DFT results

PbZnSeTe [R3m, No. 160] / B3LYP+SOC / calculated direct gap E_g,dir 1.560 eV
TiCuGe [P-62m, No. 189] / LAK (remark: doubtful: it includes the strain energy of another functional's geometry) / E_f -0.35 eV/atom
TlCdBiCl6 [P312, No. 149] / PET-OMAD-S (machine-learned potential) / E_f -1.06 eV/atom
Ir3PtGe4 [P4/mmm] / r2SCAN / N(E) within ~0.2 eV of E_F 0.615 states/eV per atom